DFT results

Sr6ZnRu2O12 [C2/m] by DFT (r2SCAN) -> volume 13.8 Å³ per atom
Ba2Cu(PO4)2 [C2/m] by DFT (r2SCAN) -> volume 16.0 Å³ per atom
hexagonal Sc-Ru-Al-Sn compound Sc3RuAl3Sn2 [P-62m] by DFT (r2SCAN) -> volume 19.6 Å³ per atom
orthorhombic Mn-Pd-Au compound Mn2Pd5Au [Pbam] by DFT (r2SCAN) -> volume 15.2 Å³ per atom